Computed values

Crystal  Symmetry  Method  Se 4p PDOS per atom integrated over occupied states  Occupied Se 4p band centre relative to the VBM [eV]
Bi2CuScSe5  Cmc21  r²SCAN+rVV10  4.6  -2.89